{"compound": "BiICl2", "space_group": "C2/m, no. 12", "method": "HSE06", "computed Eg [eV]": 3.4}